Computed values

We ran PBE0-D3(BJ)//ωB97X-D3(BJ) on the gas-phase dissociation CdBr → Cd + Br (remark: not checked against measurements) and found that its bond cleavage energy at 0 K is 1.60 eV.
When the gas-phase reaction Al(dmap)Cl2 → Al(CH3)Cl2 + CH3N(CH3)CH2CHO (dmap: 1-dimethylamino-2-propoxide) is calculated with optB88-vdW//PBE0-D3(BJ) (remark: not checked against measurements), the molar reaction enthalpy at 298 K is 282.1 kJ mol⁻¹.
We ran ωB97M-V//ωB97X-D3(BJ) on the gas-phase oxidative addition Rh(C2H4)Cp + HCl → RhH(C2H4)CpCl (remark: this method missed its lab check on transition metals' reaction enthalpies) and found that its ΔH of reaction at 298 K is -128.8 kJ mol⁻¹, its reaction free energy ΔG at 100 °C and 1 bar is -74.5 kJ mol⁻¹, its reaction free energy ΔG at 200 °C and 1 bar is -59.7 kJ mol⁻¹, its reaction free energy ΔG at 300 °C and 1 bar is -45.0 kJ mol⁻¹ and its reaction free energy ΔG at 400 °C and 1 bar is -30.3 kJ mol⁻¹.
We ran rev-vdW-DF2//r2SCAN+rVV10 on the reaction [C6H5N]H* + Hf(NMe2)4 → [C6H5N]Hf(NMe2)3* + HNMe2 (Hf(NMe2)4 = tetrakis(dimethylamido)hafnium) at a full inhibitor layer of aniline (bound by aniline + OH* → C6H6N* + H2O; 4.3 per nm²) on amorphous InGaZnO₄ surface bearing 6.9 OH groups per nm² (1.16 nm² supercell) (remark: not checked against measurements; a higher saddle may lie on the way; from a constrained structure, not a true saddle; one patch of a glass that a learned potential made; the slab has a lower form) and found that its ΔE‡ relative to the separated reactants is 2.47 eV and its ETS − EIS, with the adsorbed state as initial state (IS) is 3.17 eV.
We ran rev-vdW-DF2 on the band of the Ge-H stretch of GeH bonded to three Si (one mode per cell) at the reacting site before the step Cl* + H* → HCl(g) (at neighbouring atoms of two dimers in one row (Si-Cl and Ge-H)) on (2×1)-reconstructed Si(001) with all other surface sites left bare (cell area 2.4 nm²) and found that its harmonic frequency ω is 2002 cm-1.
When the reaction C2H2* → 2 CH* on Ir(111) precovered with 7.8 CH per nm² (1.03 nm² cell) is calculated with RPBE//rev-vdW-DF2 (remark: not checked against measurements), the ΔE of reaction with adsorbates at infinite separation is -0.08 eV.
We ran r2SCAN+rVV10 on the reaction Hf(CF3COO)* + 3 F* → Hf vacancy + HfF3(CF3COO)(g) at a top Hf atom (originally bonded to already come out onto the surface, 6.3 Å from its site, and has 6 F) on fluorine-terminated m-HfO₂(1̄11) with a F surface density of 18.3 nm⁻² (restructured surface, 1.31 nm² supercell) (remark: not checked against measurements; the surface has many rebuilt forms, and lower ones may exist; the surface is metastable, as it has a lower form) and found that its energy to desorb the etch product is 3.18 eV.
We ran DD-PBE0 on a +2 charged peroxide defect (self-trapped holes) in amorphous indium gallium zinc oxide (In:Ga:Zn = 5:1:6) (on atoms within a few Å of an O site at the top of the valence band, originally bonded to Zn at 1.89 Å, Zn at 1.93 Å, Zn at 1.95 Å, Zn at 2.04 Å, Fermi level at the conduction band minimum, against the perfect film) (remark: a learned potential made the glass; not checked against measurements, and a related check on crystals missed; one site in one model) and found that its defect formation energy, q = +2 is 3.53 eV.
When the gas-phase reaction Hf(CH3)2Cp2 + SiH(NH2)3 → HfH(CH3)Cp2 + Si(CH3)(NH2)3 (second reactant: a molecular model of a hydride on nitride; surface modeled: silicon nitride) is calculated with transition-state theory with Eckart tunneling on PBE0-D3(BJ)//ωB97X-D3(BJ) (remark: not checked against measurements), the log₁₀[k∞(100 °C)/(cm³ molec⁻¹ s⁻¹)] is -26.7, the log₁₀[k∞(200 °C)/(cm³ molec⁻¹ s⁻¹)] is -24.7, the log₁₀[k∞(300 °C)/(cm³ molec⁻¹ s⁻¹)] is -23.4 and the log₁₀[k∞(400 °C)/(cm³ molec⁻¹ s⁻¹)] is -22.5.
When the surface reaction CH₃N(CH₂)CH₂CH₂N(CH₃)CH₃_ads → CH₃N(CH₃)CH₂CH₂NCH₃_ads + CH₂_ads on CoSi₂(111), Si termination is calculated with rev-vdW-DF2 (remark: this method missed its lab check), the activation energy (Ea) relative to the adsorbed reactant state is 0.57 eV.
When oxygen vacancy near the a-Al₂O₃/a-InGaZnO₄ interface (6.6 Å into the amorphous InGaZnO4 from interface 2, total charge +2, reaction: H in the O vacancy + H on a nearby anion → the vacancy + H2) is calculated with r2SCAN (remark: one path at one site in one model; the reactants have a lower arrangement; only H's modes are counted; not checked against measurements), the vibrational zero-point term in the forward activation barrier for ¹H is -0.152 eV, the zero-point energy of the transition state minus that of the reactant state, with deuterium is -0.107 eV, the ZPE(transition state) − ZPE(final state) for hydrogen is -0.053 eV, the zero-point contribution to the barrier of the back reaction with deuterium is -0.038 eV, the reaction ZPE change, products minus reactants, with ¹H is -0.098 eV and the ZPE correction to the reaction energy (D) is -0.070 eV.
We ran r2SCAN on the metal atom (of those within 4 Å) whose 1s level changes most at an O vacancy (charge +2) in a-InGaZnO (In:Ga:Zn = 3:1:1) (remark: such values missed their lab check; a learned potential made the glass; some sites include a lasting rearrangement of the glass) and found that its zinc-67 quadrupolar coupling magnitude C_Q averaged across 5 sites where the atom is zinc is 41.7 MHz, its smallest absolute ⁶⁷Zn quadrupole coupling constant C_Q among 5 sites occupied by Zn is 21.9 MHz, its upper end of the range of ⁶⁷Zn C_Q magnitudes across 5 sites occupied by zinc is 51.6 MHz and its 1σ spread in the magnitude of C_Q(⁶⁷Zn) across 5 Zn sites is 11.7 MHz.
We ran HSE06 (relaxed in HSE06) + transition-state theory with r2SCAN prefactors on H_i in a-In-Ga-Zn-O (In:Ga:Zn = 4:2:3) (structure 6, 168 atoms per cell) (remark: a learned potential made the glass; the activation energy is too high, to judge by measurements) and found that its log10 D (cm²/s) at 100 °C, q = +1 is -17.1, its log10 D (cm²/s) at 200 °C, q = +1 is -13.7, its log10 D (cm²/s) at 300 °C, q = +1 is -11.5 and its log10 D (cm²/s) at 400 °C, q = +1 is -10.0.
When the adsorbate cyclo[CCCCHCH] on an IrAl(110) slab with Al and Ir both in the terminating layer is calculated with rev-vdW-DF2, the q_Bader(ads) is -1.41 e, the change in work function due to adsorption of one adsorbate per 1.02 nm² is -0.23 eV and the highest harmonic wavenumber of the adsorbate is 3068 cm-1.
We ran transition-state theory on rev-vdW-DF2//r2SCAN+rVV10 on the reaction CH3O3S* + H2O → MeSO3H + OH* at a full inhibitor layer of methanesulfonic acid (bound by MeSO3H → CH3SO3* + ½ H2; 5.4 per nm²) on bare (111) face of copper (1.48 nm² periodic slab, gas held at 10 Pa) (remark: r2SCAN+rVV10 missed its lab check on layers' densities and losses; other bonds change too) and found that its common logarithm of the rate coefficient for the reverse process (per second) at 250 °C is 8.7, its Ea for desorption of the gaseous product (Arrhenius, 250 °C) is 0.82 eV, its log10 of the desorption rate constant of the gaseous product in s⁻¹ at 250 °C is 9.9 and its base-10 logarithm of the reactive sticking coefficient, 250 °C is -6.6.
We ran HSE06 on r2SCAN geometries on an O atom (bonded to 2 In and 1 Ga; 3.13 Å from the defect) at an O vacancy (charge 0; the missing O was bonded to 1 In and 2 Ga; nearest metals In at 1.5 Å, Ga at 1.7 Å, Ga at 2.8 Å, Zn at 3.2 Å and Zn at 3.3 Å) in a-InGaZnO (In:Ga:Zn = 2:1:1) (remark: such values missed their lab check; a learned potential made the glass) and found that its C_Q(¹⁷O) is 6.13 MHz.